Within TPSSh, InGaAlSb3 (Cm, No. 8) (remark: doubtful: the k-mesh, or the interpolation on it, may be too coarse) is found to have a computed E_g^dir of 0.933 eV.

PbTi3O7 (P21/m) was studied in HSEsol, where its computed E_g^dir equals 3.587 eV.

YSc2AlN4 (Pmmm) was studied in HSE06 hybrid DFT, where its computed E_g^dir equals 1.359 eV.

CaPtP6 (C2/m) (on the lattice of SrPtP6) was studied in MS2, where its computed E_g^dir equals 0.840 eV.

Within HSE12+SOC, C4H5BrN2O (P-1, No. 2) is found to have a computed E_g^dir of 5.517 eV and a hole eff. mass (directional harmonic avg.) of 3.011 m_e.

Within vdW-DF2, BiBr3 (P2_1/c, No. 14) (uniaxial strain ∥ [010]: +0.5%) is found to have a computed E_g^dir of 2.428 eV.

Within WC, InScB2N4 (P3m1, No. 156) is found to have a computed E_g^dir of 1.242 eV.

ordered MgSe0.5S0.5 (P-4m2, No. 115) (uniaxial strain ∥ [100]: -1%) was studied in DD-r2SCANH, where its computed E_g^dir equals 4.694 eV.

Within DFT-LDA, C14H8Se2 (Pbca, No. 61) (1 GPa) is found to have a computed E_g^dir of 2.455 eV.

Ba2TlO3F (P4/nmm, No. 129) was studied in DFT (PBEsol), where its computed E_g^dir equals 1.516 eV.

Within HSE06 hybrid DFT, CuGaTeS (Cc, No. 9) is found to have a computed E_g^dir of 1.707 eV.

Experiment gives unstrained Zn2TiO4 (cubic inverse spinel, Fd-3m) an optical gap of 3.56 eV (direct Tauc plot, phase assigned within multiphase powder, diffuse reflectance Tauc plot). tetragonal Zn2TiO4 (-1.5% isotropic strain within the (001) plane) was studied in DFT (PBEsol), where its computed E_g^dir equals 2.235 eV.

Within evGW0@r2SCAN, Rb2CdGeSe4 (I-4, No. 82) ([100]–[001] shear strain: +3%) is found to have a computed E_g^dir of 3.151 eV.

ordered Ga0.4Sc0.6N (C2/m, No. 12) (+2% isotropic strain within the (010) plane) was studied in LAK, where its computed E_g^dir equals 2.259 eV.

Experimentally, Kr (solid, Fm-3m) at ambient pressure has a band gap of 11.61 eV. Within PBEsol0, Kr (Fm-3m) (at 4 GPa) is found to have a computed E_g^dir of 9.477 eV.

Within HSE06 hybrid DFT, Zn2Pb2GeO8 (C2/m, No. 12) is found to have a computed E_g^dir of 1.869 eV.